Calculated properties

gaseous MoH2Cl2 was studied in PW6B95-D3(BJ)//ωB97X-D3(BJ) (remark: the singlet is spin-contaminated, so the true gap may be twice this), where its ΔE(triplet → singlet) equals 32.8 kJ mol⁻¹.
The (C_{O} + Nb_{Zr}) complex in monoclinic zirconia [P21/c] (charge +3, on the O site with 3 Zr at 2.05 to 2.16 Å, atom: C with 2 O at 1.49 to 1.50 Å, 1 Nb at 2.03 Å and 2 Zr at 2.41 to 2.81 Å, part of the defect) was studied in PBEsol ΔSCF on r2SCAN geometries (remark: such values missed their lab check; less sure, as charge may have moved towards the hole), where its C 1s core-level binding energy shift relative to interstitial C in charge state +4 equals -5.31 eV.
Within HSE06, Ar_{i} in hexagonal germanium dioxide is found to have a shortest Ar–O bond length, q = 0 of 2.54 Å.
Within r2SCAN-D4//ωB97X-D3(BJ), ion-pair production in the gas phase (e + Cr(CO)4(PH3) → CO⁺ + Cr(CO)3(PH3)⁻ + e) (remark: not checked against measurements) is found to have a thermochemical reaction threshold ΔE(0 K) of 14.25 eV.
Within r2SCAN, an In atom (with a share of the trapped electrons; neighbours O at 2.13, 2.16, 2.23, 2.31 and 2.45 Å; nearest metal Ga at 2.72 Å; 1.86 Å from the defect) at an O vacancy (charge 0; the missing O was bonded to 2 In and 1 Ga; nearest metals Ga at 1.7 Å, In at 1.9 Å, In at 2.4 Å, In at 3.0 Å and Ga at 3.1 Å) in a-In-Ga-O (cation ratio In:Ga = 2:1) (remark: such values missed their lab check, which had only other elements; a learned potential made the glass) is found to have a QCC C_Q for In-115 of 318 MHz and a quadrupolar asymmetry of 0.34.
Within r2SCAN+rVV10, the reaction SnH3* + H* → SnH2* + H2(g) (elimination from an adsorbed fragment; the group's H leaves with the other site's H) at two bonded surface atoms (Ge-SnH3 and Ge-H) on Si(110) with all other surface sites terminated by H (1.25 nm² cell) (remark: so low a frequency is only rough) is found to have a transition-state ν_imag (lower bound) of 100 1/cm.
WF6(g) + 2 (CH3)2NNH2(g) → W(s) + 2 CH3NCH2(g) + N2(g) + 6 HF(g) was studied in CCSD(T) with measured sublimation enthalpies, where its ΔrH(298 K) equals 1.72 eV.
W on Ga's site in InGaZnO4 [P2/m] (Ga and Zn ordered in rows, charge +1, spin 1, about Cs symmetry, nucleus: Ga with 4 O at 1.88 to 1.90 Å, 3.19 Å from the atom with the most spin) was studied in r2SCAN on HSE06 geometries, where its ⁶⁹Ga quadrupolar coupling constant CQ equals -8.90 MHz and its local spin population from Voronoi analysis equals 0.023 electrons.